Within optB88-vdW//rev-vdW-DF2, an adlayer of tmm on Al/Ru-terminated RuAl(110) (1.01 nm² cell, tmm: trimethylenemethane) (remark: not checked against measurements) is found to have an E<sub>f</sub> per adsorbate at 1.0 nm⁻² (average, referenced to CH<sub>4</sub>(g) and H<sub>2</sub>(g)) of 2.81 eV, an E<sub>f</sub> per adsorbate at 2.0 nm⁻² (average, referenced to CH<sub>4</sub>(g) and H<sub>2</sub>(g)) of 2.87 eV, an E<sub>f</sub> per adsorbate at 3.0 nm⁻² (average, referenced to CH<sub>4</sub>(g) and H<sub>2</sub>(g)) of 3.00 eV and an E<sub>f</sub> per adsorbate at 3.9 nm⁻² (average, referenced to CH<sub>4</sub>(g) and H<sub>2</sub>(g)) of 3.36 eV.
Within RPBE//rev-vdW-DF2, an adlayer of atomic Si on Co(0001) (0.85 nm² cell) (remark: not checked against measurements; at best metastable in rev-vdW-DF2) is found to have an E<sub>f</sub> per adsorbate at 16.5 nm⁻² (average, referenced to SiH<sub>4</sub>(g) and H<sub>2</sub>(g)) of -0.30 eV.
Within r2SCAN+rVV10//rev-vdW-DF2, an adsorbed CH<sub>3</sub>C layer on the Si-terminated (210) surface of HfSi (lattice constants b < c < a) (A = 1.07 nm²) (remark: not checked against measurements) is found to have an E<sub>f</sub> per adsorbate at 0.9 nm⁻² (average, referenced to CH<sub>4</sub>(g) and H<sub>2</sub>(g)) of 1.83 eV, an E<sub>f</sub> per adsorbate at 1.9 nm⁻² (average, referenced to CH<sub>4</sub>(g) and H<sub>2</sub>(g)) of 1.78 eV, an E<sub>f</sub> per adsorbate at 3.7 nm⁻² (average, referenced to CH<sub>4</sub>(g) and H<sub>2</sub>(g)) of 1.81 eV, an E<sub>f</sub> per adsorbate at 5.6 nm⁻² (average, referenced to CH<sub>4</sub>(g) and H<sub>2</sub>(g)) of 2.00 eV, an E<sub>f</sub> per adsorbate at 6.5 nm⁻² (average, referenced to CH<sub>4</sub>(g) and H<sub>2</sub>(g)) of 2.09 eV and an E<sub>f</sub> per adsorbate at 7.5 nm⁻² (average, referenced to CH<sub>4</sub>(g) and H<sub>2</sub>(g)) of 2.16 eV.
an adlayer of CoCp on Al/Co-terminated CoAl(110) (A = 0.91 nm²) was studied in RPBE//rev-vdW-DF2 (remark: not checked against measurements; may include the slab's own magnetism), where its mean reaction energy per adsorbate for forming the adlayer from Co(s), CH<sub>4</sub>(g) and H<sub>2</sub>(g), at 1.1 nm⁻² equals 5.98 eV, its mean reaction energy per adsorbate for forming the adlayer from Co(s), CH<sub>4</sub>(g) and H<sub>2</sub>(g), at 3.3 nm⁻² equals 6.57 eV and its mean reaction energy per adsorbate for forming the adlayer from Co(s), CH<sub>4</sub>(g) and H<sub>2</sub>(g), at 4.4 nm⁻² equals 7.13 eV.